monoclinic ZrSnSe₄ [#10] by r2SCAN (remark: doubtful: the k-mesh, or the interpolation on it, may be too coarse) -> near-Fermi-level density of states (DOS, window half-width ≈ 0.2 eV) 0.167 states/eV per atom
orthorhombic ordered Ta₀.₅Nb₀.₅C [#26], fixed TaNbN₂ cell by r2SCAN -> near-Fermi-level density of states (DOS, window half-width ≈ 0.2 eV) 0.549 states/eV per atom
cubic NbW [#221] by PBEsol -> near-Fermi-level density of states (DOS, window half-width ≈ 0.2 eV) 0.570 states/eV per atom, ΔE relative to Cmme -7.69 meV atom⁻¹
TiNbCSi [R3m] by PBEsol -> near-Fermi-level density of states (DOS, window half-width ≈ 0.2 eV) 0.590 states/eV per atom, mean carrier speed at the Fermi energy 4.216 10⁵ m/s
PbZn2SSe2 [P-3m1] by revPBE -> near-Fermi-level density of states (DOS, window half-width ≈ 0.2 eV) 0.053 states/eV per atom
orthorhombic TaWMo [#38] by LDA -> near-Fermi-level density of states (DOS, window half-width ≈ 0.2 eV) 0.475 states/eV per atom
L12 Ni₃Si, fixed Ni₃Ge cell by r2SCAN (remark: doubtful) -> near-Fermi-level density of states (DOS, window half-width ≈ 0.2 eV) 0.485 states/eV per atom, spin polarisation of the electronic states near the Fermi level -23.90 %
TaS₂, freestanding sheet, fixed TaSe₂ cell by LDA -> near-Fermi-level density of states (DOS, window half-width ≈ 0.2 eV) 0.636 states/eV per atom
trigonal ordered In₀.₅Al₀.₅BN₂ [#156] by LDA -> near-Fermi-level density of states (DOS, window half-width ≈ 0.2 eV) 0.064 states/eV per atom
tetragonal CoNiCuAl [#99] by PBEsol -> near-Fermi-level density of states (DOS, window half-width ≈ 0.2 eV) 0.893 states/eV per atom, spin polarisation of the electronic states near the Fermi level -53.95 %, highest spin magnetic moment among all atomic sites 1.451 μB
orthorhombic ordered TiGa₀.₅Al₀.₅ [#65], +1.5% uniaxial strain parallel to [010] by r2SCAN -> near-Fermi-level density of states (DOS, window half-width ≈ 0.2 eV) 0.727 states/eV per atom, mean carrier speed at the Fermi energy 3.702 10⁵ m/s, total energy per atom referenced to zero strain 1.351 meV atom⁻¹, uniaxial normal stress (compression negative) 2.176 GPa
orthorhombic PdPt₂Ni [#47], -3.6% uniaxial strain parallel to [010] by PBE -> near-Fermi-level density of states (DOS, window half-width ≈ 0.2 eV) 1.536 states/eV per atom, mean carrier speed at the Fermi energy 2.713 10⁵ m/s, spin polarisation of the electronic states near the Fermi level -30.07 %, highest spin magnetic moment among all atomic sites 0.826 μB, total energy per atom referenced to zero strain 6.438 meV atom⁻¹, uniaxial normal stress (compression negative) -3.513 GPa
hexagonal Ti₃Co₃Ge₂Si [#174], external pressure of 12 GPa by LDA (VWN) -> near-Fermi-level density of states (DOS, window half-width ≈ 0.2 eV) 0.733 states/eV per atom
Ti2WGe6 [C222], +1.5% biaxial strain in the (001) plane by r2SCAN -> near-Fermi-level density of states (DOS, window half-width ≈ 0.2 eV) 0.293 states/eV per atom, total energy per atom referenced to zero strain 6.325 meV atom⁻¹, average in-plane normal stress (+ tensile, − compressive) 4.392 GPa
rhombohedral TiPTe₃ [#148] by LDA -> near-Fermi-level density of states (DOS, window half-width ≈ 0.2 eV) 0.945 states/eV per atom, highest spin magnetic moment among all atomic sites 0.018 μB, spin polarisation of the electronic states near the Fermi level 15.58 %
orthorhombic LiGe [#71] by r2SCAN -> near-Fermi-level density of states (DOS, window half-width ≈ 0.2 eV) 0.158 states/eV per atom, mean carrier speed at the Fermi energy 6.543 10⁵ m/s
bcc Ti by LDA (VWN) -> near-Fermi-level density of states (DOS, window half-width ≈ 0.2 eV) 2.012 states/eV per atom, mean carrier speed at the Fermi energy 3.313 10⁵ m/s
tetragonal La₂FeCoSi₂ [#115], under biaxial strain of -1.5% in the (100) plane, other dimensions fixed by PBE -> near-Fermi-level density of states (DOS, window half-width ≈ 0.2 eV) 0.505 states/eV per atom
cubic Li₂AuGa [#216] by PBEsol -> near-Fermi-level density of states (DOS, window half-width ≈ 0.2 eV) 0.292 states/eV per atom, mean carrier speed at the Fermi energy 10.49 10⁵ m/s
monoclinic Hf₂ZrNiSi₄ [#6], +2% uniaxial strain parallel to [010] by PBEsol -> near-Fermi-level density of states (DOS, window half-width ≈ 0.2 eV) 0.499 states/eV per atom, total energy per atom referenced to zero strain 2.299 meV atom⁻¹, uniaxial normal stress (compression negative) 2.002 GPa
NaCl-type InTe by PBEsol -> near-Fermi-level density of states (DOS, window half-width ≈ 0.2 eV) 0.451 states/eV per atom, mean carrier speed at the Fermi energy 10.27 10⁵ m/s
rhombohedral RuCoNi₂ [#160] by PBEsol -> near-Fermi-level density of states (DOS, window half-width ≈ 0.2 eV) 1.345 states/eV per atom, spin polarisation of the electronic states near the Fermi level -22.91 %, highest spin magnetic moment among all atomic sites 1.654 μB
TiTaNb2N4 [P4/mmm] by PBEsol -> near-Fermi-level density of states (DOS, window half-width ≈ 0.2 eV) 0.448 states/eV per atom
orthorhombic Ti₃MoN₂ [#44], uniaxial ε_[010] = +1.5%, ε⊥ = 0 by LDA -> near-Fermi-level density of states (DOS, window half-width ≈ 0.2 eV) 0.702 states/eV per atom, total energy per atom referenced to zero strain 3.336 meV atom⁻¹, uniaxial normal stress (compression negative) 5.610 GPa
NaLaTiNbO6 [F-43m] by PBE -> near-Fermi-level density of states (DOS, window half-width ≈ 0.2 eV) 0.213 states/eV per atom
tetragonal CoNiIn₂ [#123], under biaxial strain of -0.8% in the (001) plane by PBEsol -> near-Fermi-level density of states (DOS, window half-width ≈ 0.2 eV) 0.543 states/eV per atom, mean carrier speed at the Fermi energy 4.740 10⁵ m/s, spin polarisation of the electronic states near the Fermi level -5.97 %, highest spin magnetic moment among all atomic sites 0.669 μB, total energy per atom referenced to zero strain 0.905 meV atom⁻¹, average in-plane normal stress (+ tensile, − compressive) -0.775 GPa
tetragonal TiHfCN [#123], +1.6% uniaxial strain parallel to [001] by PBE -> near-Fermi-level density of states (DOS, window half-width ≈ 0.2 eV) 0.319 states/eV per atom, mean carrier speed at the Fermi energy 6.256 10⁵ m/s, total energy per atom referenced to zero strain 4.556 meV atom⁻¹, uniaxial normal stress (compression negative) 7.948 GPa
fluorite-type PtGa₂, fixed AuGa₂ cell by PBEsol -> near-Fermi-level density of states (DOS, window half-width ≈ 0.2 eV) 0.455 states/eV per atom, mean carrier speed at the Fermi energy 9.049 10⁵ m/s
tetragonal CdVO₃ [#99] by SCAN -> near-Fermi-level density of states (DOS, window half-width ≈ 0.2 eV) 0.215 states/eV per atom, highest spin magnetic moment among all atomic sites 0.815 μB
SrNi2ZrO6 [P4/mmm], at 12 GPa by WC -> near-Fermi-level density of states (DOS, window half-width ≈ 0.2 eV) 0.246 states/eV per atom
hexagonal Ni₆BSi₂ [#189], +0.8% uniaxial strain parallel to [0001] by PBE -> near-Fermi-level density of states (DOS, window half-width ≈ 0.2 eV) 0.441 states/eV per atom
cubic ordered Sn₀.₅Ge₀.₅ [#216] by WC (remark: doubtful) -> near-Fermi-level density of states (DOS, window half-width ≈ 0.2 eV) 0.069 states/eV per atom